First-principles data

[transition-state theory on rev-vdW-DF2//r²SCAN+rVV10 (no better than guessing on published processes)] bare Cu(111) against SiOCH (modelled by methylated amorphous SiO2 with 2.8 Si-CH3 and 1.4 OH per nm²), initial uptake of bis(ethylcyclopentadienyl)ruthenium after the inhibitor 1-hexyne (100 Pa; a layer with a one-molecule gap in each cell wherever it stays), partial pressure of the precursor: 10 Pa (remark: this method missed its lab check on sticking probabilities; first steps on ideal surfaces, not a film's selectivity; one patch of a glass that a learned potential made; the slab may have a lower form; this approach missed its lab check on selectivity; uptake on Cu(111) is rough; uptake on SiOCH may be too high): log10 of the relative uptake rate on Cu(111) versus SiOCH at 250 °C = -5.4, log10 of the relative uptake rate on Cu(111) versus SiOCH at 350 °C = -5.1